Crystal & Symmetry & Method & Formation energy [eV/atom] \\
\hline
Ba$_2$PdAsH & #11 & r²SCAN+rVV10 & -1.0 \\